O_i in a-InGaZnO₄, where the defect of charge 0 is a peroxide species, first O coordinated to Zn at 1.95 and 2.06 Å, second to Ga at 1.90 Å and In at 2.32 Å by HSE06 (relaxed in HSE06) (remark: a learned potential made the glass; not checked against measurements, and a related check on crystals missed; one site in one model) → transition level below conduction band (0/-1) -0.05 eV, transition level below conduction band (-1/-2) 1.56 eV, transition level above valence band (0/-2) 1.76 eV, transition level above valence band (0/-1) 2.56 eV, transition level above valence band (-1/-2) 0.96 eV